* Hf substituting for one Ni atom at a depth of 5.0 Å in Ni/Si-terminated NiSi(010), lattice parameters b < a < c: RPBE on rescaled rev-vdW-DF2 geometries (remark: the same calculation in rev-vdW-DF2 missed its lab check on pure metals) formation energy of substitutional Hf on the Ni site, referenced to solid Hf and ferromagnetic solid Ni 2.08 eV